DFT results

HgAsO₃ (space group P3̄1m, #162)
functional: DFT (r2SCAN)
net magnetic moment μ: 0.00 Bohr magnetons per atom